First-principles data

bare W(110), surface W atom (bonded to 10 W, and to C of the adsorbate; level with the adsorbate-free surface's top heavy atom; one of 2 alike) beside reacted InMe3 (split into CH3In (on W) and 2 × CH3 (on W)), coverage 0.88 per nm²
functional: r²SCAN on r²SCAN+rVV10 geometries
remark: other products may be lower
Bader effective charge of tungsten in the ground state: 0.20 e
q_Bader(W) with the core hole (hole charge included): -0.39 e